Compound; Symmetry; Theory; Result
Pd6ZnIn3; P21/m; DFT-r2SCAN; DOS at EF 0.33 per eV per atom
InTaO4; Pnc2; DFT-r2SCAN; "Bader volume averaged over In sites 11.6 Å³; Bader volume averaged over Ta sites 9.2 Å³; Bader volume averaged over O sites 13.0 Å³"
SrAl2Te4; I4/m; r2SCAN+rVV10; "formation energy relative to the convex hull 80 meV atom⁻¹; energy of cohesion 3.70 eV/atom; density 4.54 g/cm³; energy of formation including the spin-orbit interaction -0.910 eV/atom"
Rb3NpF6; P21/c; DFT-r2SCAN; net magnetization 0.4 μB/atom